{"formula": "Si-I", "case": "zinc-nickel pair (Zn_Si–Niᵢ), net spin 2 μB at charge 0 and 1 μB at charge -1", "xc": "HSE06", "remark": "the spin is unsure", "acceptor level (0/−) above Ev [eV]": 0.63, "acceptor level (0/−) below Ec [eV]": 0.51}
{"formula": "gas-phase reaction MoO2I2 → MoOI2 + O", "xc": "a collision-limit estimate on r2SCAN-D4//PBE0-D3(BJ) with Lindemann falloff", "remark": "not checked against measurements", "log10 of the upper limit to the rate constant in s⁻¹ at 300 °C in 100 Pa of N₂": -38.6}
{"formula": "Se + Pt system (two neutral atoms in free space)", "case": "lowest electronic state found, classical scattering by the repulsive part of the potential, by centre-of-mass energy", "xc": "scalar-relativistic LDA", "remark": "not checked against measurements", "diffusion cross section at 100 eV [Å²]": 4.69, "diffusion cross section at 300 eV [Å²]": 3.14, "diffusion cross section at 1000 eV [Å²]": 1.80, "diffusion cross section at 3000 eV [Å²]": 0.997}
{"formula": "cadmium-doped HfO₂, antipolar orthorhombic phase (Pbca), 3.12% of cation sites doped, 1.56% of oxygen sites vacant as compensation", "case": "stress-free, one quasi-random Hf31CdO63 cell", "xc": "r2SCAN+rVV10", "volume per cation [Å3]": 33.03}
{"formula": "cubic Al", "sg": "Fm3̄m", "case": "cleavage fracture on a (111) plane decorated with Zn_Al substitutional defects, 3.63 Zn per nm² or 1 per 4 primitive cells of the plane, neutral cell, cut between atomic planes 2.30 Å apart", "xc": "PBEsol on rescaled r2SCAN geometries", "remark": "not checked against measurements", "rigid ΔW_sep per Zn atom (doped minus pure crystal) [eV]": -0.07, "σ_max of the rigid traction–separation curve (estimated at the r²SCAN peak position) [GPa]": 12.2, "relative change in cohesive strength vs. the pure crystal (estimated at the r2SCAN peak-stress separation) [%]": 0.2}
{"formula": "bimolecular gas-phase exchange GeH₄ + SiH₂Cl₂ → GeH₃Cl + SiH₃Cl", "xc": "r2SCAN-D4//ωB97X-D3(BJ)", "remark": "not checked against measurements", "ΔrH(298 K) [kJ mol⁻¹]": 30.7}
{"formula": "amorphous gallium-zinc oxide (5:1 Ga:Zn)", "case": "Zn atom (bonded to 5 O; 3.54 Å from the defect) at an O vacancy (charge +2; the missing O was bonded to 2 Ga and 2 Zn; nearest metals Ga at 2.2 Å, Ga at 2.4 Å, Zn at 2.5 Å, Zn at 2.7 Å and Ga at 3.0 Å)", "xc": "r²SCAN", "remark": "not checked against measurements; a learned potential made the glass; includes a lasting rearrangement of the glass; without the cell's charged background, about 0.2 eV higher per unit of positive charge; with the core hole its sign may differ", "Zn 1s binding energy shift in the initial-state approximation, relative to the Zn mean in the pristine film [eV]": 0.36, "initial-state chemical shift of the Zn 1s XPS binding energy from the same atom's defect-free value [eV]": 0.25}
{"formula": "amorphous TiO₂ with 4.1 OH per 100 Å² of surface", "case": "H2O adsorbed on a full inhibitor layer of trimethoxy(propyl)silane (bound by Si(nPr)(OMe)3 + H* → SiC5H13O2* + CH4O; 2.0 per nm²), 1.46 nm² cell", "xc": "r2SCAN+rVV10", "remark": "this method missed its lab check on layers' densities and losses; one patch of a glass that a learned potential made; the reference surface relaxed to a lower form", "E_ads of the molecule (negative = bound) [eV]": -0.92}
{"formula": "S→Al substitution (S in place of Al) at the Σ3 (112)[11̄0] symmetric tilt GB in CsCl-structure IrAl", "case": "one solute atom per 0.88 nm²", "xc": "GGA-PBEsol", "remark": "not checked against measurements", "free-surface minus interface segregation energy per solute atom (Rice-Wang, negative = embrittling), with the most stable site on either fracture surface [eV]": -2.27}
{"formula": "the reaction MoBr* + H* → Mo* + HBr* on Mo(110)", "xc": "rev-vdW-DF2", "remark": "this method puts whole depositions too far uphill", "energy of reaction with all species adsorbed separately [eV]": 2.25}
{"formula": "gas-phase ion-pair dissociation e⁻ + IrO₂I₂ → IrOI₂⁺ + O⁻ + e⁻", "xc": "CCSD(T)//ωB97X-D3(BJ)", "remark": "not checked against measurements; some of this molecule's thresholds have a large triples correction; a ground state's spin is unsure", "thermodynamic threshold (T = 0 K) [eV]": 10.72}
{"formula": "BuSH adsorbed on amorphous SiO2 with 4.1 OH per nm²", "case": "coverage 0.69 per nm², intact", "xc": "RPBE-D3//r2SCAN+rVV10", "remark": "the same calculation in r2SCAN+rVV10 missed its lab check; one small patch, and a learned potential made the glass; the surface is metastable, as it has a lower form", "adsorption energy (negative if bound) [eV]": -0.87}
{"formula": "F on O's site in a stack of amorphous HfO2 and amorphous SiO2 between TiN(001) electrodes with 1.7 more O per nm²", "case": "2.1 Å from the electrode's outer plane at interface 2 (with the amorphous SiO2), at a site bonded to 1 Si + 1 Ti, 8.6×10¹³ per cm²", "xc": "GGA-PBEsol", "remark": "one site in one model; not checked against measurements", "formation energy with EF at the electrode Fermi level, relative to F₂ and O₂ molecules [eV]": -0.23}
{"formula": "Ti(cyclo[CCHCHCHCH]) adsorbed on Si-terminated C54-TiSi2(111) precovered with 8.8 Si per nm²", "case": "1.36 nm² cell", "xc": "optB88-vdW//rev-vdW-DF2", "remark": "the same calculation in rev-vdW-DF2 missed its lab check on clean surfaces", "energy of formation from Ti(s), CH₄(g) and H₂(g) [eV]": 3.36, "adsorption energy difference from the bare surface (positive if weaker) [eV]": -0.56}
{"formula": "gaseous MoCp2Me", "case": "name: bis(cyclopentadienyl)(methyl)molybdenum", "xc": "ωB97M-V//ωB97X-D3(BJ)", "Mo-centred 4d character of the orbital holding the additional electron in the structurally relaxed anion [%]": 78, "C-centred 2p character of the orbital holding the additional electron in the structurally relaxed anion [%]": 15, "rms radius of the added electron's orbital at the anion equilibrium geometry [Å]": 1.6}
{"formula": "near-interface N-Ga3 dangling bond for HfO₂ on GaN(0001)", "case": "1.1 Å into the GaN from interface 2, the N face, (000-1), of GaN against HfO2, total charge 0, reaction: N• + H2 → N-H + H", "xc": "r2SCAN+rVV10", "remark": "one path at one site in one model; the start is hardly a minimum; the released atom ends up bonded, not free; not checked against measurements", "activation energy of the forward reaction [eV]": 0.01, "reaction energy [eV]": -0.94}